Simulation summary

We ran detailed balance with unit sticking on rev-vdW-DF2 on AlH3 adspecies on the Al termination of CuAl2(001) (theta phase) (remark: this method missed its lab check on binding energies) and found that its log10 k_des (s⁻¹) at 200 °C is -3.3, its log10 k_des (s⁻¹) at 300 °C is 0.2 and its log10 k_des (s⁻¹) at 400 °C is 2.7.
When 1,3-cyclohexadiene adsorbed on Rh(111) (chd: 1,3-cyclohexadiene) is calculated with detailed balance with unit sticking on optB88-vdW//rev-vdW-DF2 (remark: the same calculation in rev-vdW-DF2 missed its lab check on binding energies), the log10 k_des (s⁻¹) at 200 °C is -6.1, the log10 k_des (s⁻¹) at 300 °C is -1.9 and the log10 k_des (s⁻¹) at 400 °C is 1.1.
When Co(CH2CHCH2)(CO)3 adsorbed on CoSi(100) exposing both Co and Si atoms is calculated with detailed balance with unit sticking on optB88-vdW//rev-vdW-DF2 (remark: the same calculation in rev-vdW-DF2 missed its lab check on binding energies; some starts fell apart, so it may be short-lived), the log10 k_des (s⁻¹) at 200 °C is -0.7, the log10 k_des (s⁻¹) at 300 °C is 2.9 and the log10 k_des (s⁻¹) at 400 °C is 5.3.
When CH3(ads) on Ru(0001) is calculated with detailed balance with unit sticking on optB88-vdW//rev-vdW-DF2 (remark: the same calculation in rev-vdW-DF2 missed its lab check on binding energies), the log10 k_des (s⁻¹) at 200 °C is -7.6, the log10 k_des (s⁻¹) at 300 °C is -3.4 and the log10 k_des (s⁻¹) at 400 °C is -0.5.
We ran detailed balance with unit sticking on rev-vdW-DF2 on CH3NH2 adsorbed on TiN(100) exposing both N and Ti atoms (remark: this method missed its lab check on binding energies) and found that its log10 k_des (s⁻¹) at 200 °C is 6.7, its log10 k_des (s⁻¹) at 300 °C is 8.3 and its log10 k_des (s⁻¹) at 400 °C is 9.5.
When AlCl adsorbed on Al-terminated Al3Ti(110) is calculated with detailed balance with unit sticking on RPBE//rev-vdW-DF2 (remark: the same calculation in rev-vdW-DF2 missed its lab check on binding energies), the log10 k_des (s⁻¹) at 200 °C is -2.6, the log10 k_des (s⁻¹) at 300 °C is 0.5 and the log10 k_des (s⁻¹) at 400 °C is 2.7.
We ran detailed balance with unit sticking on rev-vdW-DF2 on CH3OH(ads) on Mo(110) (remark: this method missed its lab check on binding energies) and found that its log10 k_des (s⁻¹) at 200 °C is 7.7, its log10 k_des (s⁻¹) at 300 °C is 9.1 and its log10 k_des (s⁻¹) at 400 °C is 10.0.
When Rh(CH2CHCH2)(CO)2/RhSi(011) (MnP-type, Si-terminated, axes b < a < c) is calculated with detailed balance with unit sticking on r2SCAN+rVV10//rev-vdW-DF2 (remark: the same calculation in rev-vdW-DF2 missed its lab check on binding energies), the log10 k_des (s⁻¹) at 200 °C is -13.4, the log10 k_des (s⁻¹) at 300 °C is -7.7 and the log10 k_des (s⁻¹) at 400 °C is -3.7.
We ran detailed balance with unit sticking on rev-vdW-DF2 on iPr-dad adsorbed on Ni-terminated δ-Ni2Si(100) (axes b < a < c) (iPr-dad: 1,4-diisopropyl-1,4-diazabutadiene) (remark: this method missed its lab check on binding energies) and found that its log10 k_des (s⁻¹) at 200 °C is -7.9, its log10 k_des (s⁻¹) at 300 °C is -3.1 and its log10 k_des (s⁻¹) at 400 °C is 0.3.
When AlH3(N(CH3)3) adsorbed on Al/Sc-terminated Al3Sc(111) is calculated with detailed balance with unit sticking on optB88-vdW//rev-vdW-DF2 (remark: the same calculation in rev-vdW-DF2 missed its lab check on binding energies; some starts fell apart, so it may be short-lived), the log10 k_des (s⁻¹) at 200 °C is 1.8, the log10 k_des (s⁻¹) at 300 °C is 4.4 and the log10 k_des (s⁻¹) at 400 °C is 6.2.
When SiH2I2 adsorbed on Ni/Si-terminated NiSi(010) (axes b < a < c) is calculated with detailed balance with unit sticking on optB88-vdW//rev-vdW-DF2 (remark: the same calculation in rev-vdW-DF2 missed its lab check on binding energies; some starts fell apart, so it may be short-lived), the log10 k_des (s⁻¹) at 200 °C is 4.9, the log10 k_des (s⁻¹) at 300 °C is 7.0 and the log10 k_des (s⁻¹) at 400 °C is 8.5.
We ran detailed balance with unit sticking on rev-vdW-DF2 on SiH2I2* on Si-terminated TiSi(210) (cell axes b < c < a) (remark: this method missed its lab check on binding energies; some starts fell apart, so it may be short-lived) and found that its log10 k_des (s⁻¹) at 200 °C is -4.6, its log10 k_des (s⁻¹) at 300 °C is -0.9 and its log10 k_des (s⁻¹) at 400 °C is 1.7.
When AlH3(N(CH3)3) adsorbed on Al/Ni-terminated NiAl(110) is calculated with detailed balance with unit sticking on RPBE//rev-vdW-DF2 (remark: the same calculation in rev-vdW-DF2 missed its lab check on binding energies), the log10 k_des (s⁻¹) at 200 °C is 6.6, the log10 k_des (s⁻¹) at 300 °C is 8.4 and the log10 k_des (s⁻¹) at 400 °C is 9.6.
When CH3C(CH3)O(ads) on W(110) is calculated with detailed balance with unit sticking on r2SCAN+rVV10//rev-vdW-DF2 (remark: the same calculation in rev-vdW-DF2 missed its lab check on binding energies), the log10 k_des (s⁻¹) at 200 °C is -5.3, the log10 k_des (s⁻¹) at 300 °C is -1.2 and the log10 k_des (s⁻¹) at 400 °C is 1.6.
When CH2CHCCH adsorbed on Al/Ir-terminated IrAl(110) is calculated with detailed balance with unit sticking on RPBE//rev-vdW-DF2 (remark: the same calculation in rev-vdW-DF2 missed its lab check on binding energies), the log10 k_des (s⁻¹) at 200 °C is 1.1, the log10 k_des (s⁻¹) at 300 °C is 4.3 and the log10 k_des (s⁻¹) at 400 °C is 6.5.
We ran detailed balance with unit sticking on RPBE//rev-vdW-DF2 on adsorbed MoOI2 on silicon-terminated MoSi2(10-11) (hexagonal polymorph) (remark: the same calculation in rev-vdW-DF2 missed its lab check on binding energies) and found that its log10 k_des (s⁻¹) at 200 °C is -10.5, its log10 k_des (s⁻¹) at 300 °C is -5.3 and its log10 k_des (s⁻¹) at 400 °C is -1.7.
When iPr-dad adsorbed on Ni(111) (iPr-dad: 1,4-diisopropyl-1,4-diazabutadiene) is calculated with detailed balance with unit sticking on optB88-vdW//rev-vdW-DF2 (remark: the same calculation in rev-vdW-DF2 missed its lab check on binding energies), the log10 k_des (s⁻¹) at 200 °C is -7.9, the log10 k_des (s⁻¹) at 300 °C is -3.1 and the log10 k_des (s⁻¹) at 400 °C is 0.3.
We ran detailed balance with unit sticking on optB88-vdW//rev-vdW-DF2 on SiI3CH3 adsorbate on PtSi(011) with Si termination, indexed with axes b < a < c (remark: the same calculation in rev-vdW-DF2 missed its lab check on binding energies) and found that its log10 k_des (s⁻¹) at 200 °C is 9.2, its log10 k_des (s⁻¹) at 300 °C is 10.5 and its log10 k_des (s⁻¹) at 400 °C is 11.5.
When atomic Cl adsorbed on Si/Ti-terminated C54-TiSi2(131) (axes a < b < c) is calculated with detailed balance with unit sticking on RPBE//rev-vdW-DF2 (remark: the same calculation in rev-vdW-DF2 missed its lab check on binding energies), the log10 k_des (s⁻¹) at 200 °C is -26.8, the log10 k_des (s⁻¹) at 300 °C is -19.7 and the log10 k_des (s⁻¹) at 400 °C is -14.7.
We ran detailed balance with unit sticking on RPBE//rev-vdW-DF2 on BH2Cl(ads) on Ir(111) (remark: the same calculation in rev-vdW-DF2 missed its lab check on binding energies) and found that its log10 k_des (s⁻¹) at 200 °C is 4.1, its log10 k_des (s⁻¹) at 300 °C is 6.3 and its log10 k_des (s⁻¹) at 400 °C is 7.8.
We ran detailed balance with unit sticking on optB88-vdW//rev-vdW-DF2 on adsorbed CH3NH2 on Si-terminated TaSi2(10-12) (remark: the same calculation in rev-vdW-DF2 missed its lab check on binding energies) and found that its log10 k_des (s⁻¹) at 200 °C is 6.8, its log10 k_des (s⁻¹) at 300 °C is 8.5 and its log10 k_des (s⁻¹) at 400 °C is 9.7.
We ran detailed balance with unit sticking on optB88-vdW//rev-vdW-DF2 on SiCl2 on a ScSi(010) surface terminated by both Sc and Si atoms (indexed with c < a < b) (remark: the same calculation in rev-vdW-DF2 missed its lab check on binding energies) and found that its log10 k_des (s⁻¹) at 200 °C is -17.5, its log10 k_des (s⁻¹) at 300 °C is -11.6 and its log10 k_des (s⁻¹) at 400 °C is -7.5.
When AlH2I adsorbed on RhAl(110) exposing both Al and Rh atoms is calculated with detailed balance with unit sticking on optB88-vdW//rev-vdW-DF2 (remark: the same calculation in rev-vdW-DF2 missed its lab check on binding energies; a bond is so stretched that an adsorbate may be little more than its pieces; some starts fell apart, so it may be short-lived), the log10 k_des (s⁻¹) at 200 °C is -15.3, the log10 k_des (s⁻¹) at 300 °C is -9.8 and the log10 k_des (s⁻¹) at 400 °C is -6.0.
We ran detailed balance with unit sticking on r2SCAN+rVV10//rev-vdW-DF2 on adsorbed CoH(PF3)4 on Si-terminated CoSi2(111) (remark: the same calculation in rev-vdW-DF2 missed its lab check on binding energies) and found that its log10 k_des (s⁻¹) at 200 °C is 11.7, its log10 k_des (s⁻¹) at 300 °C is 12.7 and its log10 k_des (s⁻¹) at 400 °C is 13.3.